compound; space group; system; method; remark; result
clean α-Al2O3(0001) surface; -; "Si atom (in H8NSi3; bonded to 3 H and N; one of 2 alike) of reacted trisilylamine (split into H8NSi3 (on Al and O) and H (on Al)), coverage 0.73 per nm²"; r²SCAN ΔSCF on r²SCAN+rVV10 geometries; "its lab check passed, but had no case like this; other products may be lower"; core-level Si 2p3/2 binding energy (from the vacuum level of the adsorbate-free surface, calibrated to one measured line) 105.68 eV
amorphous indium gallium oxide with an atomic In:Ga ratio of 1:1; -; "In atom (with a share of the trapped electrons; neighbours O at 2.11, 2.20, 2.27 and 2.41 Å; nearest metal In at 2.93 Å; 3.32 Å from the defect) at interstitial H (charge -1; as a hydroxyl; nearest metals Ga at 2.5 Å, In at 2.6 Å, Ga at 2.8 Å, In at 3.2 Å and In at 3.3 Å)"; LAK ΔSCF on r²SCAN geometries; "not checked against measurements; a learned potential made the glass; metals trap two of the electrons, and in HSE06 such forms are almost never as stable as charge +1; without the cell's charged background, about 0.2 eV higher per unit of positive charge"; core-level In 3d binding-energy shift (relative to its element's mean in the defect-free film) -0.30 eV
orthorhombic PtTaTe5; Cmcm; r2SCAN structure, axes a < b < c; PBEsol + Boltzmann transport with a constant mean free path; "the same calculation in r2SCAN missed its lab check; without dispersion, so weakly bound layers or chains may lie too far apart; so anisotropic that a polycrystal's value can lie far from the mean"; "ordinary weak-field Hall coefficient at 295 K (negative if electron-like) (field along a) 9.06 ×10⁻¹⁰ m³/C; ordinary weak-field Hall coefficient at 295 K (negative if electron-like) (field along b) 8.66 ×10⁻¹⁰ m³/C; ordinary weak-field Hall coefficient at 295 K (negative if electron-like) (field along c) 8.47 ×10⁻¹⁰ m³/C; ordinary weak-field Hall coefficient at 295 K (negative if electron-like) (averaged over directions) 8.73 ×10⁻¹⁰ m³/C"
wurtzite ZnO with Cd on 50% of the cation sites; -; stress-free, one quasi-random Zn24Cd24O48 cell; r2SCAN meta-GGA; "not checked against measurements; the gap is narrow, which makes responses unsure"; longitudinal sound speed along c at open circuit 5.22 km/s
gas-phase dissociative electron attachment e⁻ + Se(OH)(OiPr) → Se(OH) + OiPr⁻; -; -; CCSD(T)//ωB97X-D3(BJ); not checked against measurements; thermochemical threshold energy at 0 K 0.78 eV
CCHCHCHCC adsorbed on the Mo(111) surface; -; -; rev-vdW-DF2; this method missed its lab check; formation energy (against CH4(g) and H2(g)) 4.67 eV
gaseous MoHCl3(PMe3)2; -; -; PBE0-D3(BJ); -; energy of the broken-symmetry singlet relative to the triplet 25.4 kJ/mol
the aqueous cleavage of the Si-Ge bond of SiH2(OH)-GeH3 (a cluster model of SiGe) by water; -; 3 further explicit waters, in pure water, associative path; ωB97M-V/C-PCM//B3LYP-D4; "this method missed its lab check; the change with temperature is unreliable; ωB97M-V's barriers for Ge and SiGe are far above those from measured etch rates"; "log10 of the Eyring rate per bond in s⁻¹ (80 °C, in pure water) -2.9; log10 of the Eyring rate per bond in s⁻¹ (160 °C, in pure water) -1.5"
trigonal Ta2N (ditantalum nitride); P-31m; F_i migration, at the highest saddle for diffusion in three dimensions, F next to 4 Ta and 3 N; r2SCAN meta-GGA; -; "shortest F-Ta distance 2.05 Å; shortest F-N distance 2.23 Å; distance of F from the nearest ideal Ta site 1.70 Å; length of F's hop 2.50 Å"
bond scission in SiH3Br* yielding SiH3* + Br* on TiSi2(111) (Strukturbericht C54, Si-terminated, 17.6 preadsorbed Si* per nm²); -; 1.36 nm² cell; optB88-vdW//rev-vdW-DF2; "the same calculation in rev-vdW-DF2 missed its lab check on clean surfaces' barriers; the layer has a lower arrangement that the search missed; the surface itself rearranges; counts from the reactant's rearranged layer; the search may have missed a lower arrangement of the layer"; energy of the transition state relative to the gas-phase reactant -0.27 eV
amorphous Si3N4 with 4.3 NH2 and 4.3 NH per nm²; -; "reaction N-H* + Ru(EtCp)2 → N-Ru(EtCp)* + EtCpH (Ru(EtCp)2 = bis(ethylcyclopentadienyl)ruthenium) at a full inhibitor layer of benzotriazole (bound by benzotriazole + NH2* → C6H4N3* + NH3; 3.4 per nm²), 1.16 nm² cell, gas at 10 Pa"; transition-state theory on rev-vdW-DF2//r²SCAN+rVV10; "not checked against measurements; a structure isn't fully relaxed; from a constrained structure, not a true saddle; its edge-sharing tetrahedra may be unusually reactive; one patch of a glass that a learned potential made; the final products' energy is unknown; the slab has a lower form; with estimated vibrations"; "log10 of the net rate per site in s⁻¹, ignoring competing reactions (150 °C) -70.9; log10 of the net rate per site in s⁻¹, ignoring competing reactions (250 °C) -57.7; log10 of the net rate per site in s⁻¹, ignoring competing reactions (350 °C) -48.6"
Ge-doped 4H-SiC (P6₃mc, 0.781% of C sites substituted, 3.8×10²⁰ cm⁻³); -; periodic array of neutral dopants, site beside 4 Si (quasi-cubic), at the undoped r2SCAN lattice, site symmetry 3m, no spin-orbit coupling; TASK on r²SCAN geometries; "not checked against measurements; another form is close in energy, and other methods may prefer it"; "band velocity relative to the undoped band's (corrected for the array's band folding, conduction band, at the level that one electron per dopant would reach) 0.99; spectral weight kept by the unfolded band (conduction band, at the level that one electron per dopant would reach) 99 %; share of the band on Ge (conduction band, at the level that one electron per dopant would reach) 0.6 %; share of the band on the replaced atom before doping (conduction band, at the level that one electron per dopant would reach) 0.4 %"